Simulation summary

| Compound | Case | Theory | Remark | NQCC C_Q for ¹⁷O [MHz] |
|---|---|---|---|---|
| low-density a-InGaZnO4 model with ρ = 5.53 g·cm⁻³ | O atom (bonded to 2 In, 1 Ga and 1 Zn; 3.20 Å from the defect) at an O vacancy (charge 0; the missing O was bonded to 1 In, 2 Ga and 1 Zn; nearest metals Zn at 1.5 Å, Ga at 1.7 Å, Ga at 2.3 Å, In at 2.4 Å and Ga at 3.7 Å) | LAK on r2SCAN geometries | such values missed their lab check; a learned potential made the glass | 3.88 |